1. LaHBr2 (space group P63/mmc), sheet, 1 layer: HSEsol theoretical band gap 5.05 eV
2. Pt2NiSi4 (space group R-3m): HSE06 theoretical band gap 0.00 eV
3. ordered RbCl0.2I0.8 (space group Immm), (001) surface, film 12.7 angstroms in thickness: PBEsol theoretical band gap 3.28 eV
4. HfTaGe (space group Pnma): WC theoretical band gap 0.00 eV